O6 Sb1 Sr3 (space group R-3) by DFT (r2SCAN) → magnetic polarization J 0.070 T, spin polarisation at the Fermi level -100 %
Na2BaGdF8 (sodium barium gadolinium fluoride) (space group I-4m2) by DFT (r2SCAN) → magnetic polarization J 0.38 T, spin polarisation at the Fermi level 100 %
Sr3Fe2GaO9 (strontium iron gallium oxide) (space group P-3m1) by r2SCAN+U → magnetic polarization J 0.49 T, spin polarisation at the Fermi level 18 %
HfNbV4 intermetallic (space group F-43m) by DFT (r2SCAN) → magnetic polarization J 0.23 T, spin polarisation at the Fermi level -40 %
RbLi4Ag3Cl12 (rubidium lithium silver chloride) (space group Im-3) by DFT (r2SCAN) → magnetic polarization J 0.054 T, spin polarisation at the Fermi level 100 %
CuNiAuO4 (copper nickel gold oxide) (space group Imma) by r2SCAN+U → magnetic polarization J 0.29 T, spin polarisation at the Fermi level 58 %
BaCu3Pd4O12 (barium copper palladium oxide) (space group Im-3) by r2SCAN+U → magnetic polarization J 0.16 T, spin polarisation at the Fermi level 72 %
MoCr2Pt9 intermetallic (space group P4/mmm) by DFT (r2SCAN) → magnetic polarization J 0.48 T, spin polarisation at the Fermi level 57 %
RbAm2Cl8 (space group C2/m) by r2SCAN+rVV10 → magnetic polarization J 0.45 T, spin polarisation at the Fermi level 100 %
K3Cu2ZnF9 (potassium copper zinc fluoride) (space group P-3m1) by DFT (r2SCAN) → magnetic polarization J 0.12 T, spin polarisation at the Fermi level -100 %
TiTaFe4 intermetallic (space group F-43m) by DFT (r2SCAN) → magnetic polarization J 1.06 T, spin polarisation at the Fermi level -11 %
NiIr2O6 (nickel iridium oxide) (space group P4_2/mnm) by r2SCAN+U → magnetic polarization J 0.23 T, spin polarisation at the Fermi level 49 %
KAgPuTeSe2 (space group P21/m) by r2SCAN+rVV10 → magnetic polarization J 0.28 T, spin polarisation at the Fermi level 86 %
ZrNi4Sb (space group F-43m) by DFT (r2SCAN) → magnetic polarization J 0.16 T, spin polarisation at the Fermi level -56 %
LiCa2CoN2 (space group P42/mnm) by DFT (r2SCAN) → magnetic polarization J 0.25 T
Sc5InAl2 intermetallic (space group I4/mcm) by DFT (r2SCAN) → magnetic polarization J 0.074 T, spin polarisation at the Fermi level -6 %